With HSE06 on r2SCAN geometries, we obtain for an O atom (of a hydroxyl; neighbours Ga at 1.86 Å (which has 5 O), In at 2.17 Å (6 O); H at 1.035 Å; 1.03 Å from the defect) at interstitial H (charge +1; as a hydroxyl; nearest metals Ga at 2.3 Å, Zn at 2.6 Å, In at 2.8 Å, In at 2.9 Å and In at 3.0 Å) in amorphous InGaZnO₄ (a-InGaZnO₄) (remark: such values missed their lab check; a learned potential made the glass; includes a lasting rearrangement of the glass; the sign means little, as η is near 1) an electric quadrupole coupling constant C_Q of the O-17 nucleus of 3.80 MHz and a η (EFG) of 0.80.